Calculated properties

a (001) superlattice of perovskite SrTiO3 and BaTiO3, 2 and 2 cation planes in turn, stress-free, space group Cm, pseudocubic axes a ≤ b, single domain at 0 K and fixed strain
functional: DFT-LDA
remark: the same calculation in r2SCAN+rVV10 missed its lab check; seems to include a switch that may be irreversible; the cell is polar, so this may be a frozen ferroelectric's response; its symmetry isn't settled; omits the quantum motion that keeps real SrTiO3 non-polar
permittivity between fields of ±1 MV/cm (normal to the layers): 249
polarization induced by 1 MV/cm (normal to the layers, in the stiffer sense): 8.65 μC/cm²
energy density stored at 1 MV/cm (normal to the layers, in the stiffer sense): 3.68 J/cm³
polarization induced by 1 MV/cm (normal to the layers, in the softer sense): 35.34 μC/cm²
energy density stored at 1 MV/cm (normal to the layers, in the softer sense): 4.81 J/cm³

Ruddlesden-Popper-type Sr₂ZrO₄, (001) film at -2% biaxial strain, space group Pbca, the ideal Ruddlesden-Popper cell's axes a ≤ b, single domain at 0 K and fixed strain
functional: r2SCAN+rVV10 with PBEsol's Born charges and ε∞
remark: not checked against measurements
permittivity between fields of ±1 MV/cm (normal to the film): 14.5
polarization induced by 1 MV/cm (normal to the film): 1.19 μC/cm²
energy density stored at 1 MV/cm (normal to the film): 0.60 J/cm³

TiO₂ in the anatase structure, (100) film at +2% biaxial strain, space group Imma, the ideal anatase cell's axes, single domain at 0 K and fixed strain
functional: DFT-LDA
remark: the same calculation in r2SCAN+rVV10 missed its lab check
permittivity between fields of ±1 MV/cm (normal to the film): 44.5
polarization induced by 1 MV/cm (normal to the film): 3.85 μC/cm²
energy density stored at 1 MV/cm (normal to the film): 1.92 J/cm³

a (111) superlattice of rock-salt MgO and BeO, 2 and 1 cation planes in turn, stress-free, space group P1, pseudocubic axes a ≤ b ≤ c, single domain at 0 K and fixed strain
functional: GGA-PBEsol
remark: not checked against measurements; the rock-salt cell is probably only metastable; the rock-salt cell is far from its ideal form; functionals give different space groups; r2SCAN+rVV10 misses the rise in permittivity seen in real (Be,Mg)O films
permittivity between fields of ±1 MV/cm (normal to the layers): 9.83
polarization induced by 1 MV/cm (normal to the layers): 0.78 μC/cm²
energy density stored at 1 MV/cm (normal to the layers): 0.39 J/cm³